optB88-vdW run on cubic PdNi in Pm-3m (remark: doubtful: it includes the strain energy of another functional's geometry) finished: energy relative to the C2/m structure = 35.53 meV/atom
MACE-MPA-0 (machine-learned potential) run on cubic AlCu in Pm-3m finished: energy relative to the C2/m structure = 61.49 meV/atom
GGA-PBE run on ilmenite-type LiNbO3 in R-3 (remark: doubtful: it includes the strain energy of another functional's geometry) finished: energy relative to the C2/m structure = -23.73 meV/atom
PET-OMAD-S+D3(BJ) (machine-learned potential) run on rhombohedral Sb2SeTe2 in R3m finished: energy relative to the C2/m structure = -20.12 meV/atom
MACE-MPA-0 (machine-learned potential) run on gray selenium (Se) (remark: doubtful: it includes the strain energy of another functional's geometry) finished: energy relative to the C2/m structure = -103.9 meV/atom
r²SCAN run on VO2 in Pnma (remark: doubtful: it includes the strain energy of another functional's geometry) finished: energy relative to the C2/m structure = 41.58 meV/atom
PBE+D3(BJ) run on simple cubic Bi in Pm-3m (remark: doubtful: it includes the strain energy of another functional's geometry) finished: energy relative to the C2/m structure = 14.50 meV/atom
SevenNet-0 (machine-learned potential) run on α-gallia in R-3c finished: energy relative to the C2/m structure = 33.86 meV/atom
GGA-PBE run on rhombohedral aluminium oxide in R-3 (remark: doubtful: it includes the strain energy of another functional's geometry) finished: energy relative to the C2/m structure = 54.68 meV/atom
SevenNet-l3i5+D3(BJ) (machine-learned potential) run on ilmenite-type magnesium metagermanate finished: energy relative to the C2/m structure = -109.1 meV/atom
LDA (VWN) run on hexagonal titanium(II) oxide in P-62m (remark: doubtful: it includes the strain energy of another functional's geometry) finished: energy relative to the C2/m structure = -69.90 meV/atom
SevenNet-0 (machine-learned potential) run on B2 TiCu finished: energy relative to the C2/m structure = -13.61 meV/atom
PET-OMAD-S (machine-learned potential) run on 1T-tantalum(IV) telluride in P-3m1 (remark: doubtful: it includes the strain energy of another functional's geometry) finished: energy relative to the C2/m structure = 44.26 meV/atom
DFT-LDA run on MgZnO2 in R-3m (remark: doubtful: it includes the strain energy of another functional's geometry) finished: energy relative to the C2/m structure = 4.55 meV/atom
PET-OMat-S (machine-learned potential) run on tetragonal ZrTiN2 in P4/mmm finished: energy relative to the C2/m structure = 22.11 meV/atom
MACE-MPA-0 (machine-learned potential) run on simple cubic barium bismuth oxide finished: energy relative to the C2/m structure = 20.86 meV/atom
rigid-ion Morse (force field) run on cubic Mg3ZnO4 in Pm-3m finished: energy relative to the C2/m structure = 1.40 meV/atom
revPBE run on hexagonal NbTi3O8 in P63mc finished: energy relative to the C2/m structure = 53.81 meV/atom
PET-OMAD-S (machine-learned potential) run on TiNbN2 in P4/mmm finished: energy relative to the C2/m structure = 15.26 meV/atom
EAM (force field) run on hexagonal MgAg2 in P63/mmc finished: energy relative to the C2/m structure = 31.73 meV/atom
BLYP run on tetragonal hafnium dioxide (remark: doubtful: it includes the strain energy of another functional's geometry) finished: energy relative to the C2/m structure = 47.02 meV/atom
MEAM (force field) run on tetragonal MnFe3 in P4/mmm finished: energy relative to the C2/m structure = -26.58 meV/atom
LDA (VWN) run on hexagonal indium(II) telluride in P-6m2 (remark: doubtful: it includes the strain energy of another functional's geometry) finished: energy relative to the C2/m structure = -6.84 meV/atom
rigid-ion Morse (force field) run on hexagonal gadolinium(III) oxide in P-3m1 finished: energy relative to the C2/m structure = 66.16 meV/atom